Computed values

Within PET-OMat-S (machine-learned potential), Nb3V2CN4 (R-3m) is found to have a lowest ω_opt(Γ) (< 0 if imaginary) of 81.17 cm⁻¹.